Simulation summary

wurtzite gallium mononitride (P6$_3$mc, hexagonal), N-site Ge, charge 0, spin 1/2, about C1 symmetry, nucleus: Ga with 3 N at 1.93 to 1.96 Å and 1 Ge at 2.26 Å, 2.26 Å from the atom with the most spin; DD-PBE0 on HSE06 geometries; quadrupole coupling eQVzz/h of ⁶⁹Ga 9.96 MHz; net spin on the atom (in its Voronoi cell) 0.038 electrons